amorphous indium zinc oxide with an atomic In:Zn ratio of 2:1, Zn atom (bonded to 4 O; 2.97 Å from the defect) at interstitial H (charge -1; as H on metal; nearest metals In at 1.8 Å, In at 2.1 Å, In at 2.4 Å, Zn at 3.0 Å and Zn at 3.1 Å) | HSE06 on r2SCAN geometries (remark: such values missed their lab check; a learned potential made the glass; usually not the lowest form at this charge) | ⁶⁷Zn quadrupolar coupling constant C_Q 27.9 MHz
ligand exchange reaction [CuBr(H2O)4]⁺ + Br⁻ → [CuBr2(H2O)3] + H2O in water | r2SCAN-D4/SMD//B3LYP-D4 with 12 explicit outer waters (remark: the same calculation in ωB97M-V/SMD missed its lab check; the method's mean absolute error on like measurements is 2.9 log units) | lg K for complex formation at 25 °C 0.9
surface reaction MoI4_ads → MoI3_ads + I_ads on Mo(110) with 14.3 × 10¹⁴ cm⁻² of preadsorbed Zn, cell cross-section 1.12 nm^2 | harmonic transition-state theory on optB88-vdW//rev-vdW-DF2 (remark: the same calculation in rev-vdW-DF2 missed its lab check on clean surfaces' barriers; may be too fast, as any rise to the separated fragments isn't counted) | log10(k_f/s⁻¹) at 200 °C 9.2 | log10(k_f/s⁻¹) at 300 °C 9.8 | log10(k_f/s⁻¹) at 400 °C 10.2 | log10 of the reactive sticking probability at 300 °C 0.0
amorphous SiO2 surface with OSiMe3 and OH densities of 2.1 and 2.1 nm⁻², respectively, surface Si atom (bonded to O and 2 C, and to O of the adsorbate; 1.3 Å below the adsorbate-free surface's top heavy atom) beside reacted O2 (turned into CH3O2 (with CH3 from the slab, on Si)), surface concentration Γ = 0.69 nm⁻² | HSE06 ΔSCF on r2SCAN+rVV10 geometries (remark: its lab check passed, but had no case like this; one small patch, and a learned potential made the glass; the surface is metastable, as it has a lower form; other products may be lower) | Si 2p3/2 BE (vs. E_vac of the adsorbate-free surface, one-point calibration to experiment) 106.44 eV | Si 2p3/2 binding energy shift relative to the substrate peak -1.98 eV
the gas-phase protolysis IrCl3 + (CH3)3CNH2 → Ir((CH3)3CNH)Cl2 + HCl | ωB97M-V//ωB97X-D3(BJ) (remark: this method missed its lab check on activation energies; strong spin-orbit coupling is left out) | enthalpy of activation at 298 K (singlet pathway, from separated reactants) -18.5 kJ mol⁻¹
amorphous gallium zinc oxide with an atomic Ga:Zn ratio of 1:5, O atom (bonded to 1 Ga and 3 Zn; 2.90 Å from the defect) at an O vacancy (charge +2; the missing O was bonded to 2 Ga and 1 Zn; nearest metals Ga at 1.9 Å, Zn at 2.2 Å, Zn at 3.3 Å, Zn at 3.5 Å and Zn at 3.5 Å) | LAK on r2SCAN geometries (remark: such values missed their lab check; a learned potential made the glass; includes a lasting rearrangement of the glass) | C_Q(¹⁷O) 4.05 MHz
fluorinated bixbyite-phase In2O3 (111) surface with 3.4 bridging F per nm², recoil ejection of F from the surface, F recoil perpendicular to and away from the surface, site 0.32 Å below the outermost atom, 3 F–In surface bonds, cell area 1.78 nm², 0 K | HSE06 on r2SCAN geometries (remark: not checked against measurements) | energy required to fully detach neutral F without re-optimisation of any atomic positions 5.58 eV
Ti(CH3CH(CH3)O)4 adsorbed on Si-terminated C54-TiSi2(111) precovered with 7.7 CH3 per nm², 1.82 nm² cell | r2SCAN+rVV10//rev-vdW-DF2 (remark: the same calculation in rev-vdW-DF2 missed its lab check on clean surfaces; the surface itself rearranges; an adsorbed state may be short-lived) | adsorption energy (negative values indicate binding) -0.88 eV
gallium antimonide [F-43m], one-dimensional strain normal to (111), laterally clamped | HSE06 on r2SCAN geometries (remark: not checked against measurements) | σ_ideal (uniaxial strain, est. at r2SCAN ε_peak) 9.69 GPa
argutite (germanium dioxide), Ga-on-Ge substitution next to an Al-on-Ge substitution, most favourable atomic arrangement for each defect charge | DD-r2SCAN (remark: the supercell may bias an open shell's anisotropy; not checked against measurements) | slope of the defect formation energy versus biaxial strain in the (001) plane (tensile positive) for charge state 0 -85 meV/% | strain coefficient of the formation energy for uniaxial stress along [100], tension positive, charge state q = 0 -22 meV/%
bare (10-10) facet of hexagonal wurtzite ZnO, Zr atom (in C9H17N2Zr; bonded to 2 N and 5 C, and to 2 O of the surface) of the adsorbed product of the step ZrCp(NMe2)3 → Zr(C5H5)(NMe2)2* + NMe2*, surface concentration Γ = 0.75 nm⁻² | r2SCAN ΔSCF on r2SCAN+rVV10 geometries (remark: its lab check passed, but had no case like this; its calibration, in a metal, may not carry over; the product may have lower forms; less sure for a transition metal in a compound) | Zr 3d5/2 BE (vs. E_vac of the adsorbate-free surface, one-point calibration to experiment) 186.99 eV
6-atom tin nucleus on the clean TaC(100) surface, lowest total energy among the structures sampled, no cluster-surface reaction | DFT-PBEsol (remark: the same calculation in r2SCAN+rVV10 missed its lab check; a larger cell may hold a lower, longer shape) | per-atom dissociation energy of the supported cluster into isolated adatoms 0.06 eV | adatom detachment energy (one atom, final state an isolated adatom) 0.03 eV | fragmentation energy into adsorbed clusters of 4 and 2 atoms -0.08 eV | fragmentation energy into adsorbed clusters of 3 and 3 atoms -0.09 eV
P on Ta's site in amorphous Cu50Ta50, mean over sites | PBEsol on r2SCAN geometries (remark: the same calculation in r2SCAN missed its lab check; a learned potential made the glass; some hops differ from the host atom's; only 1 site gave a value; sites were chosen for an easy hop of the host's atom) | ΔE_a vs Ta self-diffusion, vacancy hop (barrier difference − binding) 0.50 eV
rhodium aluminide [Pm-3m], Mo diffusing by the vacancy mechanism, substitutional on the Al site, paired with V_Al | DFT (r2SCAN) (remark: this method missed its lab check) | diffusion activation energy at constant vacancy concentration 3.07 eV
HOCl + GeH3(GeH3) reaction yielding HCl + GeH2(OH)(GeH3) in water, purely implicit solvation in pure water, undissociated molecules at 1 M | PBE0-D3(BJ)/SMD//B3LYP-D4 (remark: checked against only a few measurements) | Gibbs free energy change for the reaction at 25 °C -265.2 kJ mol⁻¹
(2×1)-reconstructed Si(100) surface with each dimer atom capped by a single H, etch step (*Si)2(*SiH)SiH + HCl(g) → (*Si)2SiHCl + *SiH2 (HCl breaking the Si-Si dimer bond; doped with P; P in place of a subsurface Si, two bonds from the site), supercell cross-section 1.18 nm² | r2SCAN+rVV10 (remark: a state is metallic, and so sensitive to the k-mesh) | ZPE correction to E_a (adsorbed state → TS) -0.14 eV
amorphous mixed oxide of indium, gallium and zinc in the atomic proportions 2:3:1, Zn atom (bonded to 4 O at 1.89 to 2.14 Å), defect-free, melt-quenched sample 4 | HSE06 on r2SCAN geometries (remark: such values missed their lab check; a learned potential made the glass) | ⁶⁷Zn quadrupolar coupling constant C_Q 35.8 MHz
Ru36Ta24C40 with an amorphous structure, static configuration from a melt quench | PBEsol + Kubo-Greenwood (remark: the same calculation in r2SCAN missed its lab check on glasses; some light atoms bonded to each other; a learned potential made the glass) | residual resistivity 207 micro-ohm cm
(NH2 + H)/GaN(10-10) (one Ga-NH2 bond per top Ga, one N-H bond per top N), surface N atom (bonded to 2 H and Ga, and to Ga of the adsorbate; donating an H bond to N; level with the adsorbate-free surface's top heavy atom) beside the adsorbed product of the step N-H* + GaMe3 → N-GaMe2* + CH4, surface concentration Γ = 1.01 nm⁻² | r2SCAN+rVV10 (remark: the product may have lower forms) | d_min(N–H) 1.02 Å | maximum N–H bond length 1.04 Å | N-Ga bond distance 1.93 Å | N–Ga bond length to the adsorbate 2.03 Å | H···N distance of the donated hydrogen bond 1.97 Å
amorphous In-Ga-Zn oxide (In:Ga:Zn = 2:1:3), In atom (bonded to 5 O and 1 H; to 6 O without the defect; 1.82 Å from the defect) at interstitial H (charge -1; as H on metal; nearest metals Zn at 1.7 Å, In at 1.8 Å, Zn at 2.7 Å, Zn at 2.8 Å and Zn at 3.0 Å) | DFT (r2SCAN) (remark: not checked against measurements; a learned potential made the glass; usually not the lowest form at this charge; includes a lasting rearrangement of the glass; without the cell's charged background, about 0.2 eV higher per unit of positive charge; with the core hole its sign may differ) | initial-state In 1s core-level binding energy shift relative to the In average in the defect-free film -0.52 eV | change in the atom's initial-state In 1s binding energy on introducing the defect -0.23 eV
wurtzite BeO [P63mc], B on Be's site next to a vacancy of Be, in its lowest form at each charge | hybrid DFT (HSE06) (remark: not checked against measurements) | change in defect formation energy at -1.5% volumetric strain under hydrostatic deformation, charge state -1, Fermi level at the VBM 16 meV | change in defect formation energy at +1.5% volumetric strain under hydrostatic deformation, charge state -1, Fermi level at the VBM -23 meV | formation energy at -2% (001) biaxial strain relative to the unstrained crystal, charge state -1, Fermi level at the valence band maximum -15 meV | formation energy at +2% (001) biaxial strain relative to the unstrained crystal, charge state -1, Fermi level at the valence band maximum -166 meV | E_form(ε = -1%) − E_form(ε = 0), uniaxial σ ∥ [100], q = -1, E_F = E_V, lowest-energy orientation 5 meV | E_form(ε = +1%) − E_form(ε = 0), uniaxial σ ∥ [100], q = -1, E_F = E_V, lowest-energy orientation -32 meV
interstitial-type O defect near the interface of an orthorhombic HfO2(100) layer on non-crystalline SiO2, 0.1 Å into the orthorhombic HfO2 from interface 1, bonded to 1 Hf + 1 O at charge +1, bonded to 1 Hf + 1 Si at charge -2, Fermi level at the VBM of orthorhombic HfO2, against O2 molecules | HISS (remark: one site in one model; not checked against measurements) | E_form(q = +1) -1.44 eV | E_form(q = 0) 0.85 eV | E_form(q = -1) 4.30 eV | E_form(q = -2) 6.46 eV
oxidation of SiH2(SiH3)-H at its Si-H bond by H2O2 with added HF in aqueous solution (cluster model of Si), alternative pathway (not the lowest found), one-step oxidation, +3 explicit H2O, 1 M etchant preassociated | LC-ωPBE-D3(BJ)/SMD//B3LYP-D4 (remark: this method missed its lab check) | Δ‡G at 25 °C (greatest increase from the reactants or any preceding local minimum) 160.3 kJ mol⁻¹
In on Ta's site in amorphous Cu50Ta50, mean over sites | DFT (r2SCAN) (remark: not checked against measurements; a learned potential made the glass; only 2 sites gave a value; sites were chosen for an easy hop of the host's atom) | vacancy binding energy, E_b, with a neighbouring Ta vacancy (positive if attractive) 0.43 eV | E_m into a neighbouring V_Ta 0.18 eV
amorphous mixed oxide of indium, gallium and zinc in the atomic proportions 3:2:1, Zn atom (neighbours O at 1.86, 1.89 and 1.97 Å; nearest metal In at 3.06 Å; 2.17 Å from the defect) at an O vacancy with one H 3.4 Å away (charge 0; as H on metal; the missing O was bonded to 2 In and 2 Ga; the metals nearest to the vacant site are Ga at 1.9 Å, In at 2.0 Å, Zn at 2.2 Å, Ga at 2.9 Å and Zn at 3.7 Å) | HSE06 on r2SCAN geometries (remark: not checked against measurements; a learned potential made the glass; the isotropic part lacks core polarization; this form is never the stable one in HSE06) | Fermi contact term a_iso for ⁶⁷Zn 27.1 MHz | ⁶⁷Zn hyperfine tensor eigenvalue closest to zero 24.5 MHz | ⁶⁷Zn hyperfine tensor eigenvalue of second-largest magnitude 25.5 MHz | largest-magnitude principal value of the ⁶⁷Zn hyperfine tensor 31.4 MHz
C on O's site with added H near the interface of amorphous Al2O3 on β-Ga2O3(-201), 0.8 Å into the β-Ga2O3 from interface 1 | hybrid DFT (HSE06) (remark: one site in one model; this method missed its lab check) | Fermi contact term of the C-13 hyperfine interaction on the highest-spin-density atom, charge state 0 99.1 MHz
amorphous In-Zn oxide (In:Zn = 1:1), O atom (neighbours Zn at 1.91 Å (which has 4 O), Zn at 2.00 Å (4 O), Zn at 2.01 Å (4 O), In at 2.13 Å (4 O); 2.89 Å from the defect) at an O vacancy (charge 0; the missing O was bonded to 1 In and 2 Zn; nearest metals Zn at 1.4 Å, Zn at 1.7 Å, In at 1.9 Å, Zn at 3.4 Å and Zn at 3.5 Å) | r2SCAN with half a core hole (remark: such values missed their lab check; a learned potential made the glass) | defect-induced shift of the same atom's O K-edge onset -0.12 eV | shift of the intensity-weighted mean energy of the O K-edge absorption vs. the same atom with the defect absent -0.14 eV
a regular Si-Si bond with added H and OH near the interface of SiO2 on Si(001) (model 3), 1.6 Å into the Si from interface 1 | hybrid DFT (HSE06) (remark: one site in one model; a lower structure may be missing; its depth differs with its charge; not checked against measurements) | passivation reaction energy (negative = exothermic) with H2 and O2 molecules as reservoirs, E_F at mid-gap of Si -2.66 eV | passivation reaction energy (negative if exothermic) from H2O (Fermi level at mid-gap of Si) -0.05 eV
amorphous Si2N2O with 1.7 NH2, 3.4 OH and 3.4 NH per nm², recoil ejection of Si(NH2) from the surface, kick along the outward normal to the group Si(NH2) as a whole, which has 2 Si-O and 1 Si-N bonds to the surface and whose Si lies 2.33 Å below the highest atom, 1.18 nm² cell at 0 K | r2SCAN+rVV10 on r2SCAN geometries (remark: not checked against measurements; a learned potential made the glass) | E_removal (neutral Si(NH2) to infinite separation, unrelaxed) 14.61 eV
zinc-blende CdTe [F-43m], In on Cd's site, charge +1, atom: Te with 1 In at 2.83 Å and 3 Cd at 2.89 Å, 2.8 Å from the defect | r2SCAN ΔSCF (remark: such values missed their lab check, which had only other elements) | Te 3d BE shift vs. pristine crystal 0.54 eV | initial-state term of ΔE_B(Te 3d) (defective minus perfect crystal) 0.58 eV | final-state term of the Te 3d CLS (referenced to the defect-free bulk) -0.04 eV
Cu(100) (clean surface), C atom (bonded to 3 H and N; one of 4 alike) of intact adsorbed SiMe2(NMe2)2, surface concentration Γ = 0.99 nm⁻² | r2SCAN+rVV10 | d_min(C–H) 1.09 Å | maximum C–H bond length 1.10 Å | C-N bond distance 1.48 Å | height along the surface normal, measured from the adsorbate-free slab's topmost heavy atom 2.8 Å
fluorinated m-HfO2(001) with 7.6 bridging F/nm², C atom (bonded to 3 H and Si, and to Hf of the surface) of intact adsorbed SiMe3(NHSiMe3), surface concentration Γ = 0.95 nm⁻² | HSE06 ΔSCF on r2SCAN+rVV10 geometries (remark: its lab check passed, but had no case like this; one of several forms of this termination; the surface is metastable, as it has a lower form) | C 1s BE (vs. E_vac of the adsorbate-free surface, one-point calibration to experiment) 289.61 eV